crystal; symmetry; system; functional; result
CaPd4As2; P4_2/mnm, #136; -; r²SCAN; "calculated density 8.44 g cm⁻³; E_compound − E_competing phases -6 meV/atom; E_coh 4.16 eV per atom; DOS(E_F) 0.47 per eV per atom"
TaNbC2; R-3m, #166; spin-orbit: if heavy; Eliashberg theory (on r²SCAN's linear response, with PBEsol's spin-orbit correction); "T_c (isotropic Migdal–Eliashberg) 12.8 K; r2SCAN superconducting critical temperature from the anisotropic Eliashberg equations with any spin–orbit coupling (SOC) correction applied 13.2 K; electron-phonon coupling strength 0.93; logarithmic moment ω_log of the Eliashberg spectral function at the r2SCAN level, after any spin-orbit correction 22.9 meV; Sommerfeld coefficient γ (r2SCAN, SOC-corrected where applicable) 5.80 mJ/(mol K²); clean-limit London penetration depth (r2SCAN, with any spin-orbit correction) 38 nm"
BiN; R3m; -; r²SCAN; mean atomic volume 18.1 Å^3/atom
GeSiTe3; P-31m, #162; -; r²SCAN+D4; "isolated-layer ionization energy IE (work function if metallic) 5.14 eV; ΔE_vac across an isolated layer 0.00 eV; computed band gap shift of the free-standing single layer relative to the bulk 0.00 eV; 2D magnetization M_2D of a freestanding layer 0 μB per nm²; exfoliation energy per unit area 17.8 meV Å⁻²"
ordered RbBr0.5Cl2.5; Pmn2_1, #31; -; r²SCAN+rVV10; bulk modulus B 15 GPa
Al3AsS3; P6_3mc, #186; -; r²SCAN+rVV10; net magnetic moment μ 0.00 μB/atom
ZnGa2GeN4 (100) surface; Pmc2_1, #26; -; r²SCAN; E_surf 1.91 J m-2
Os2TiAl; Fm-3m, #225; -; r²SCAN; "calculated density 13.42 g cm⁻³; E_compound − E_competing phases -10 meV/atom; E_coh 6.79 eV per atom; DOS(E_F) 0.62 per eV per atom"
Rb4TeO5; P-1, #2; -; G0W0@r²SCAN; hot-electron lifetime 15 eV above the conduction band edge (G0W0) 2.41 fs
KNaGdScS4; P2_1/c, #14; -; r²SCAN; computed E_gap 2.38 eV
GeS; R-3m, #166; temperature: 300, bands: hse06, carriers: holes, doping: 19; r²SCAN's bands fitted to HSE06's (with spin-orbit coupling); HSE06+SOC band gap of the bands used 0.41 eV
Co9Al7; Pm-3m, #221; -; Meep, on r²SCAN; "WGP extinction ratio at 248 nm 40.6 dB; transmission of the wire grid at 248 nm 43 %"
Zn2GeSe4; I-42m, #121; -; r²SCAN; ΔH_f -0.61 eV per atom
MoO(OH); Pmn2_1, #31; -; HSE06, on the structure from r²SCAN+U, of the electrons alone, at long wavelengths; "Δn 0.139; n 2.244"
L21 Ru2TiSi; -; -; phonons at Γ and the response to a field (r²SCAN); "static dielectric constant used in AMSET 53.9; effective polar-mode energy E_po 47 meV"
Sr4Ga8Ge15; I-42m, #121; -; HSE; computed E_gap 0.49 eV